Computed values

Calculations on the fragmentation of adsorbed CH3NH2 into CH3 and NH2 adspecies on Al-terminated NiAl(100) with rev-vdW-DF2 yield a C-N bond length in the transition state (breaking bond) of 2.15 Å, a rigid-slab imaginary frequency at the first-order saddle point, given as a positive number of 586 1/cm, a net atomic Bader charges summed over the adsorbate in the transition state of -0.66 e and a zero-point energy contribution to the forward activation barrier of -0.18 eV.
Calculations on the reaction Si-O + H2 → Si-H + H-O of one molecule with one Si-O bond in densified SiO2 glass (at a representative 1.62 Å Si–O bond, attacked Si coordinated by 4 O, leaving O by 2 Si, Si–O–Si angle 137°, before adsorption of the molecule) with r2SCAN+rVV10 (remark: the glass is a bond-switching model) yield a Bader charge on Si at the site of attack of 3.27 e and a partial charge (Bader) on the leaving O of -1.63 e.
Calculations on a Zn atom (bonded to 4 O; to 5 O without the defect; 3.91 Å from the defect) at an O vacancy holding two H (charge 0; as two H on metals; the missing O was bonded to 1 Ga and 3 Zn; nearest metals Zn at 1.9 Å, Zn at 2.0 Å, Zn at 2.5 Å, Ga at 3.2 Å and Zn at 3.3 Å) in a-InGaZnO (In:Ga:Zn = 2:1:3) with HSE06 on r2SCAN geometries (remark: such values missed their lab check; a learned potential made the glass) yield a ⁶⁷Zn quadrupole coupling C_Q (eQV_zz/h) of 24.7 MHz.
Calculations on gaseous SiFCl3 (name: trichlorofluorosilane) with G0W0@ωB97X-D3(BJ)//ωB97X-D3(BJ) yield a binding energy of occupied level 1 counted down from the HOMO, degenerate levels counted once of 12.4 eV, a binding energy of occupied level 2 counted down from the HOMO, degenerate levels counted once of 12.7 eV, a binding energy of occupied level 3 counted down from the HOMO, degenerate levels counted once of 13.4 eV, a binding energy of occupied level 4 counted down from the HOMO, degenerate levels counted once of 13.7 eV, a binding energy of occupied level 5 counted down from the HOMO, degenerate levels counted once of 14.9 eV and a binding energy of occupied level 6 counted down from the HOMO, degenerate levels counted once of 17.0 eV.
With DFT (r2SCAN), we obtain for an O atom (bonded to 1 In and 2 Ga; 2.97 Å from the defect) at interstitial H (charge -1; as H on metal; nearest metals Ga at 1.6 Å, Ga at 2.0 Å, Ga at 2.9 Å, In at 3.0 Å and Zn at 3.3 Å) in a-InGaZnO (In:Ga:Zn = 1:3:6) (remark: not checked against measurements; a learned potential made the glass; usually not the lowest form at this charge; without the cell's charged background, about 0.2 eV higher per unit of positive charge; with the core hole its sign may differ) a ΔEB(O 1s, initial state) with respect to the pristine-film O average of 0.42 eV and an initial-state contribution to the O 1s binding energy shift, referenced to the same atom with no defect present of 0.05 eV.
Calculations on an O atom (bonded to 1 In, 1 Ga and 2 Zn; to 1 In and 3 Zn without the defect; 3.34 Å from the defect) at an O vacancy (charge +2; the missing O was bonded to 4 Zn; nearest metals Zn at 2.0 Å, Zn at 2.1 Å, Zn at 2.1 Å, Zn at 2.3 Å and Ga at 3.3 Å) in a-InGaZnO (In:Ga:Zn = 5:1:6) with LAK on r2SCAN geometries (remark: such values missed their lab check; a learned potential made the glass; the sign means little, as η is near 1) yield a ¹⁷O quadrupolar coupling constant C_Q of 2.21 MHz.
Calculations on AlH(CH3)2 on CH3CH(CH3)O-covered, Al-terminated Al3Ti(110) (CH3CH(CH3)O coverage 3.6 nm⁻²) (1.4 nm² surface supercell) with RPBE//rev-vdW-DF2 (remark: the same calculation in rev-vdW-DF2 missed its lab check on clean surfaces; the layer rearranges into a higher form than its reference, and a lower one may exist; an adsorbed state may be short-lived) yield a ΔE_ads (negative for stable adsorption) of 0.35 eV.
Calculations on the band of the Hf-Cl stretch of Cl bonded to Hf (mixed with the Cu-O stretch of O bonded to three Cu and Hf; one mode per cell) at the reacting site after the step HfCl4 → HfCl3* + Cl* on bare (111) facet of Cu2O (1.2 nm² supercell) with rev-vdW-DF2 (remark: such values missed their lab check in r2SCAN+rVV10; another termination may be more stable; the product may have lower forms; less sure, as it couples to atoms that were held) yield a harmonic frequency ω of 363 1/cm.
With ωB97M-V//PBE0-D3(BJ), we obtain for the gas-phase reaction ZnCl2(AsH3) → ZnCl2 + AsH3 (remark: not checked against measurements) a Gibbs free energy change of the reaction at 298 K and 1 bar of -4 kJ/mol and a Gibbs free energy change of the reaction at 500 K and 1 bar of -27 kJ/mol.
With DFT (PBEsol), we obtain for the band of the Hf-O stretch of OH bonded to two Hf (mixed with the bend of OH bonded to two Hf; the higher in wavenumber of 2 such; one mode per cell) at the reacting site after the step O-H* + HfCl4 → O-HfCl3* + HCl on hydroxylated monoclinic HfO2(-111), with 2.3 terminal OH and 2.3 bridging OH per nm² (1.3 nm² cell) (remark: the product may have lower forms) a mean internuclear distance r of the bonds taking part in the stretch of 2.046 Å.
Calculations on an O atom (bonded to 2 Si at 1.62 to 1.65 Å with an angle of 127°; 2.8 Å from the defect's centre; 4.3 Å into the amorphous SiO2 from the electrode's outer plane) at N on O's site (1.9 Å into the amorphous SiO2 from the electrode's outer plane) in a stack of TiN(001)/amorphous SiO2/TiN(001) with an excess of 1.7 O atoms nm⁻² with LAK ΔSCF on r2SCAN geometries (remark: atoms' shifts narrowly missed their lab check; one small model of the interface) yield an O 1s core-level shift relative to the same atom in the defect-free structure of -0.53 eV.
Calculations on a Ga atom (with a share of the trapped electrons; neighbours O at 1.89, 1.95 and 1.95 Å; nearest metal Ga at 2.59 Å; 1.56 Å from the defect) at an O vacancy (charge 0; the missing O was bonded to 2 Ga and 1 Zn; nearest metals Ga at 1.5 Å, Ga at 1.6 Å, Zn at 2.2 Å, Zn at 3.6 Å and Zn at 3.6 Å) in amorphous In-Ga-Zn oxide (In:Ga:Zn = 1:4:1) with LAK ΔSCF on r2SCAN geometries (remark: not checked against measurements; a learned potential made the glass) yield a Ga 2p core-level shift (CLS) from the mean Ga binding energy in the pristine film of -0.05 eV.